Calculated properties

Compound  Case  Method  Remark  Molecular ΔE_ads (negative for binding) [eV]
a-SiO2 slab with 4.1 surface OH per nm²  (cyclopentadienyl)tris(dimethylamido)hafnium adsorbed on a full inhibitor layer of methanesulfonic acid (bound by MeSO3H + OH* → CH3SO3* + H2O; 3.4 per nm²), less one molecule per cell,, surface cell area 1.45 nm²  HSE06-D3(BJ)//r²SCAN+rVV10  not checked against measurements; one patch of a glass that a learned potential made; the slab has a lower form  -0.87